Computed values

## alpha-aluminium oxide, arsenic at the aluminum position, charge -1, spin 1/2, about C3 symmetry, nucleus: Al with 6 O at 1.89 to 1.95 Å, 3.11 Å from the atom with the most spin
hybrid DFT (HSE06) results
aluminum-27 nuclear quadrupole coupling eQV_zz/h: 1.90 MHz
EFG asymmetry (Vxx − Vyy)/Vzz: 0.00
atomic spin population (Voronoi partitioning): -0.001 electrons
p-orbital spin population in the atom's PAW sphere: -0.001 electrons
d contribution to the site's PAW-sphere spin magnetisation: -0.001 electrons

## aluminium nitride, oxygen at the nitrogen position, charge 0, spin 1/2, about Cs symmetry, nucleus: Al with 4 N at 1.87 to 1.90 Å, 3.12 Å from the atom with the most spin, mean of 2 alike
r2SCAN on HSE06 geometries results
remark: this charge is never the stable one
aluminum-27 nuclear quadrupole coupling eQV_zz/h: 2.05 MHz
atomic spin population (Voronoi partitioning): 0.012 electrons